Simulation summary

Compound, Space group, Case, Functional, Remark, Result
TiMoSi (001) surface, Pnma, d_slab = 16.1 Å, HISS, -, theoretical band gap 0.0 eV
CaZn₂O₃, P3m1, "substitutional Fe on the Zn site (site 2 of 2), 1 of 8 replaced", r2SCAN+rVV10, doubtful: it includes the strain energy of another functional's geometry, substitution energy 1.0 eV
Ta₃WTi₂C₆, P1̄, "neutral antisite Ta on the Ti sublattice, vs. pure elements, 24 atoms/cell", PBEsol, -, defect formation energy 0.7 eV
Sc₅SnTe₅, C2/m, -, r2SCAN, -, volume 28 Å³/atom